First-principles data

CaZnSe2 in Pmn21 by r2SCAN+rVV10 -> modulus of rigidity 29 GPa, Young's modulus 72 GPa
S1 Se1 Zr1 in P21/m by r2SCAN+rVV10 -> modulus of rigidity 24 GPa, Young's modulus 58 GPa
lithium bismuth oxide (Li4Bi2O5) in P-1 by r²SCAN -> modulus of rigidity 34 GPa, Young's modulus 85 GPa
intermetallic TcRu in P-6m2 by r²SCAN -> modulus of rigidity 189 GPa, Young's modulus 477 GPa
magnesium titanium oxide (Mg2Ti3O8) in P63mc by r2SCAN+U -> modulus of rigidity 71 GPa, Young's modulus 184 GPa
CsPrS2 in R-3m by r²SCAN -> modulus of rigidity 24 GPa, Young's modulus 60 GPa
intermetallic Ho3Ni6Al2 in Im-3m by r²SCAN -> modulus of rigidity 59 GPa, Young's modulus 150 GPa
Cs2SmF5 in Pnma by r2SCAN+rVV10 -> modulus of rigidity 14 GPa, Young's modulus 35 GPa